Simulation summary

Compound	Space group	Case	Theory	Remark	Enthalpy of formation [eV per atom]
InScTe2	P-3m1	3:3 superlattice	LDA	doubtful: it includes the strain energy of another functional's geometry	-0.78
AuCuAgI4	I-4	-	WC	-	-0.24